r2SCAN with spin–orbit coupling predicts that holes in Tl3SbS3 [R3m] (remark: The undoped crystal's own electrons and holes change the coefficient by 10 μV/K or more up to 10¹⁸ per cm³ at 900 K, and the second set's often at heavier doping and lower temperature too. Those values hang on the gap, and on giving electrons and holes the same relaxation time. r2SCAN usually makes a gap too narrow. HSE06 gives these bands a gap of 1.58 eV) has a max. power factor/τ (Seebeck magnitude ≥ 100 μV/K, T = 300 K) of 14 ×10¹⁰ W/(m K² s).
r2SCAN with spin–orbit coupling gives electron carriers in chalcopyrite CdSiSb2 (remark: The undoped crystal's own electrons and holes change the coefficient by 10 μV/K or more up to 10¹⁸ per cm³ at 900 K, and the second set's often at heavier doping and lower temperature too. Those values hang on the gap, and on giving electrons and holes the same relaxation time. r2SCAN usually makes a gap too narrow. HSE06 gives these bands a gap of 0.84 eV) a maximum power factor divided by relaxation time at 300 K of 14 ×10¹⁰ W/(m K² s), a maximum power factor divided by relaxation time at 600 K of 45 ×10¹⁰ W/(m K² s) and a maximum power factor divided by relaxation time at 900 K of 79 ×10¹⁰ W/(m K² s).